We ran LDA on Zr$_4$CdC$_2$As (P$\bar{6}$m2) (remark: doubtful: it includes the strain energy of another functional's geometry) and found that its heat of formation is -0.82 eV per atom.
We ran r²SCAN+rVV10 on Ta6NiPt (Pm-3) and found that its heat of formation is -0.27 eV per atom.
We ran r²SCAN+D3(BJ) on V3ReS6Se2 (Imm2) (remark: doubtful: it includes the strain energy of another functional's geometry) and found that its heat of formation is -0.94 eV per atom.
When ScAg$_5$As (P4/mmm) is calculated with r²SCAN+rVV10, the heat of formation is 0.04 eV per atom.